DFT results

BaGaO8P2 in #12, P_i^× defect, 36-atom supercell, elemental reference states by DFT-HSE06 (remark: doubtful: it includes the strain energy of another functional's geometry) => defect formation enthalpy ΔHf -7.16 eV
Sr5SSe4 in I4/mmm, neutral Se vacancy (site 1 of 2), 30-atom cell, from the pure elements by DFT-r2SCAN => defect formation enthalpy ΔHf 5.18 eV
SSe3Zn4 in #215, V_Zn^× defect, 32-atom supercell, elemental reference states by DFT-r2SCAN => defect formation enthalpy ΔHf 3.85 eV
AgCuFe2O4 in #187, Cu_Fe^× defect, 32-atom supercell, elemental reference states by DFT-PBEsol (remark: doubtful: it relaxed to a cell whose proportions differ from the given one's by over 8%) => defect formation enthalpy ΔHf 1.80 eV
Mg4Bi3 in I-43d, neutral Mg-on-Bi antisite, 28-atom cell, Bi-rich by DFT (LDA) (remark: doubtful: it includes the strain energy of another functional's geometry) => defect formation enthalpy ΔHf 1.01 eV
Ag3Al5 in #1, V_Al^× defect (site 5 of 5), supercell of 32 atoms, under silver-rich conditions by r2SCAN+D4+SOC => defect formation enthalpy ΔHf 1.08 eV
NiPd3Se6 in #146, V_Pd^× defect (site 3 of 3), 30-atom supercell, elemental reference states by TM (remark: doubtful: it includes the strain energy of another functional's geometry) => defect formation enthalpy ΔHf 1.30 eV
YIr4Ge6 in I-42m, neutral H interstitial, 33-atom cell, from the pure elements by DFT-HSE06 (remark: doubtful: it includes the strain energy of another functional's geometry) => defect formation enthalpy ΔHf 0.90 eV
CdMg2Te4Zn in #25, Zn_Te^× defect (next to 2 Cd and 2 Mg), 32-atom supercell, elemental reference states by DFT-HSE06 => defect formation enthalpy ΔHf 3.86 eV
Mg5Y in #155, V_Y^× defect, supercell of 24 atoms, under magnesium-rich conditions by revTPSS (remark: doubtful: it includes the strain energy of another functional's geometry) => defect formation enthalpy ΔHf 0.99 eV
C4HfSc2Ta in #10, V_Sc^× defect (site 1 of 2), 32-atom supercell, elemental reference states by PET-MAD-S 1.6 (machine-learned potential) => defect formation enthalpy ΔHf 8.53 eV
Cd4SSe3 in #38, S_Se^× defect (site 1 of 2), 32-atom supercell, elemental reference states by DFT-HSE06 (remark: doubtful: it includes the strain energy of another functional's geometry) => defect formation enthalpy ΔHf -0.02 eV
OSn2Sr6 in #14, V_Sn^× defect, 36-atom supercell, elemental reference states by DFT-HSE06 (remark: doubtful: it includes the strain energy of another functional's geometry) => defect formation enthalpy ΔHf 3.84 eV
Au3VSe4 in P-43m, neutral Au vacancy, 32-atom cell, from the pure elements by DFT-HSE06 (remark: doubtful: it includes the strain energy of another functional's geometry) => defect formation enthalpy ΔHf 0.05 eV
Nb3Ti4 in #11, V_Ti^× defect (site 2 of 4), supercell of 28 atoms, under niobium-rich conditions by r2SCAN+D3(BJ)-ATM => defect formation enthalpy ΔHf 1.77 eV
Hg5SSeTe3 in #8, V_Hg^× defect (next to 4 Te), 30-atom supercell, elemental reference states by optPBE-vdW => defect formation enthalpy ΔHf 1.03 eV
FSeY in #129, V_Y^× defect, 24-atom supercell, elemental reference states by SevenNet-l3i5 (machine-learned potential) => defect formation enthalpy ΔHf 6.32 eV
Mo3NbTa4 in #47, V_Ta^× defect (next to 6 Mo, 2 Nb and 6 Ta), 32-atom supercell, elemental reference states by DFT-r2SCAN => defect formation enthalpy ΔHf 4.18 eV
AgCrS4Ti in #3, Cr_Ti^× defect (site 1 of 2), 28-atom supercell, elemental reference states by GAM (remark: doubtful: it includes the strain energy of another functional's geometry) => defect formation enthalpy ΔHf 1.69 eV
B2Co3Lu in #191, V_Co^× defect, 36-atom supercell, elemental reference states by DFT-PBEsol => defect formation enthalpy ΔHf 2.61 eV
FeNi2Pt in #139, V_Pt^× defect, 32-atom supercell, elemental reference states by DFT-r2SCAN => defect formation enthalpy ΔHf 2.02 eV
La3Rh2CuIn3 in P31m, neutral La-on-In antisite, 27-atom cell, from the pure elements by DFT-r2SCAN => defect formation enthalpy ΔHf 0.75 eV
PRuY in #189, V_P^× defect (next to 3 Ru and 6 Y), 27-atom supercell, elemental reference states by vdW-DF3-opt1 (remark: doubtful: it includes the strain energy of another functional's geometry) => defect formation enthalpy ΔHf 4.45 eV
ZrNiSi in Pnma, neutral P interstitial, 24-atom cell, from the pure elements by AM05 (remark: doubtful: it includes the strain energy of another functional's geometry) => defect formation enthalpy ΔHf 0.85 eV